Task: estimate the r2SCAN result for the La-Al compound La₃Al₂ (space group #127).
Answer: lattice parameter along the a axis 8.142 Å and lattice parameter c 4.763 Å

Task: estimate the PBEsol+DMFT result for the Rh-Pt compound RhPt (space group #166).
Answer: maximum long-time d-shell magnetic moment in the paramagnetic phase 0.205 μB, largest equal-time local magnetic moment of any d shell 1.319 μB and ratio of the quasiparticle effective mass to the band mass 1.157

Task: estimate the HSE06 result for a neutral missing O atom (site 4 of 4) in Rb₄CuSi₂O₇ (space group #2) (supercell of 28 atoms).
Answer: average nearest-neighbor outward relaxation at the defect site -0.043 Å and maximum atomic displacement in the host lattice 0.221 Å

Q: What does PBEsol give for the (100) surface of Ca-La-Ni compound CaLa₂Ni₂ (space group #65) (8.3-Å-thick slab) (remark: doubtful: the cells may differ in a second way, such as a distortion that only some of them made, so their differences needn't come from the stated change)?
A: The WF is 2.4 eV.